SevenNet-l3i5 (machine-learned potential) run on MoCo₂Au₂ (No. 164) finished: elastic tensor component C44 = 36.50 GPa, Poisson's ratio (Hill) = 0.396, longitudinal wave speed c_L in a polycrystal = 4.301 km s⁻¹, transverse elastic wave velocity in the polycrystal = 1.786 km s⁻¹, elastic-constant Debye temperature T_D = 244.3 K
MACE-MPA-0 (machine-learned potential) run on CaMgZn₂Al₂ (No. 164) finished: elastic tensor component C44 = 22.04 GPa, Poisson's ratio (Hill) = 0.251, longitudinal wave speed c_L in a polycrystal = 4.960 km s⁻¹, transverse elastic wave velocity in the polycrystal = 2.861 km s⁻¹, elastic-constant Debye temperature T_D = 347.6 K
PET-OMAD-S (machine-learned potential) run on LiIrS₂ (No. 164) finished: elastic tensor component C44 = 19.14 GPa, Poisson's ratio (Hill) = 0.292, longitudinal wave speed c_L in a polycrystal = 4.131 km s⁻¹, transverse elastic wave velocity in the polycrystal = 2.237 km s⁻¹, elastic-constant Debye temperature T_D = 297.7 K
PET-OMAD-S (machine-learned potential) run on delafossite ScCuO₂ (No. 166) finished: elastic tensor component C44 = 7.49 GPa, Poisson's ratio (Hill) = 0.394